| formula | symmetry | case | functional | remark | static ε_r |
|---|---|---|---|---|---|
| InScN2 | P4/mmm, no. 123 | ε_biax = -3% in the (001) plane | GGA-PBEsol | doubtful | 85 |